RPBE run on GdAlO3 perovskite (Pnma) finished: ΔEf = -3.0 eV atom⁻¹ [experiment: formation enthalpy = -1785 kJ/mol (perovskite, 298 K)]
RPBE run on gamma-CuI (F-43m) finished: NAC-corrected ω_max at Γ = 124 1/cm, long-wavelength LO phonon frequency ωLO = 124 1/cm [experiment: zone-centre LO phonon = 18.7 meV (zincblende, 4 K)]
HSEsol run on LaAu2Ge2 (I4/mmm) finished: Debye temperature (ΘD) = 246 K
DFT (LDA) run on Zr2InC MAX phase (P63/mmc) finished: ΔEf = -0.8 eV atom⁻¹